Calculated properties

NaBaAgVSe₄ in I-4, tetragonal
functional: vdW-DF-cx
magnetic moment: 0.1 μB per atom

Ca₃SnSe₄ in P4/mmm, tetragonal, at a pressure of 2 GPa
functional: HSE06
cell parameter a: 4.168 Å
lattice constant c: 11.83 Å
mass density: 4.484 g/cm^3
mean nearest-neighbour distance: 2.942 Å
shortest Se–neighbor distance in the first coordination shell: 2.933 Å
longest Se–neighbour distance in the first coordination sphere: 2.981 Å